r2SCAN run on ZrTi2N3 (I4/mmm), Pb substituting for Ti, 1 in 10 finished: density of states within about 0.4 eV of the Fermi energy = 0.364 states/eV per atom
PBE+D4 run on table salt(110) surface, 15.8 Å film (remark: doubtful: it includes the strain energy of another functional's geometry) finished: surface formation energy = 0.42 J/m²; vs observed: NaCl (Fm-3m): surface energy = 0.3 J/m² (in air, splitting)
SevenNet-l3i5 (machine-learned potential) run on Bi1 Ga1 O2 Sr6 (#123) finished: volume = 28.0 Å^3/atom
vdW-DF-cx run on HfTiSi2 (Pmn21), (100) surface, 3.7 Å film finished: work function = 3.99 eV
PBE run on ordered W₀.₇₅Mo₀.₂₅(010) surface (#71), 8.9 Å film finished: work function = 4.46 eV
PET-OMat-S (machine-learned potential) run on Ga1 Mg14 Zn1 (#38), Cu on the Mg site (Cu_Mg) (site 7 of 7), 1 in 28 finished: substitutional energy = 0.12 eV
LDA run on ordered WSe₀.₂₅Te₁.₇₅ (#6) (remark: doubtful: it includes the strain energy of another functional's geometry) finished: heat of formation = -0.06 eV/atom
r2SCAN run on In (R-3m), (10-11) surface, 8.6 Å film finished: density of states within about 0.2 eV of the Fermi energy = 0.431 states/eV per atom
PBE run on ordered Hf₀.₇₅Zr₀.₂₅SSe (#6), 2D form, 2 layers finished: mh* (harmonic average over directions) = 0.209 mₑ
PBEsol run on fcc cobalt metal(110) surface, 9.8 Å film finished: density of states within about 0.2 eV of the Fermi energy = 1.119 states/eV per atom, spin polarisation in the vicinity of the Fermi level = -74.65 %, maximum local spin moment = 1.820 Bohr magnetons
HSEsol run on Zr2N2ClBr, Bi substituting for Zr (site 1 of 2) in a sheet, 1 in 8 (remark: doubtful) finished: ionization potential (IP) = 7.19 eV
LDA run on PbGe (F-43m), Al substituting for Pb, 12.5% Al finished: density of states within about 0.4 eV of the Fermi energy = 0.183 states/eV per atom
rev-vdW-DF2 run on Mo2S3Se (Cm), sheet, 1 layer (remark: doubtful) finished: electron affinity (EA) = 4.50 eV
LDA run on AuGaTe2 (P3m1), neutral Ga interstitial, 36-atom cell finished: maximum atomic displacement in the host lattice = 0.203 Å
MACE-MPA-0 (machine-learned potential) run on B1 cadmium(II) oxide(001) surface, 16.3 Å film finished: surface formation energy = 0.51 J/m²; vs observed: CdO (Fm-3m): mean surface energy = 0.5 J/m² (rough surface enthalpy from heat of dissolution of powder, heat of solution calorimetry)
PBEsol run on titanium monosilicide(010) surface (#65), 4.2 Å film finished: work function = 3.44 eV